DFT results

hydroxylated wurtzite ZnO(0001), with 5.6 bridging OH per nm², reaction O-H* + ZnMe2 → O-ZnMe* + CH4 (first ligand exchange), 1.08 nm² cell | r2SCAN+rVV10 (remark: the polar slab has an unscreened field; the saddle covers only a later part of the step) | ZPE(TS) − ZPE(initial state of the path) -0.11 eV | zero-point correction to E_TS, with the separated reactants as the zero of energy -0.06 eV
dissociative attachment process e + RuI(CO)2 → I + Ru(CO)2⁻ in the gas phase | B2GP-PLYP-D3(BJ)//ωB97X-D3(BJ) (remark: not checked against measurements) | thermochemical reaction threshold ΔE(0 K) 1.30 eV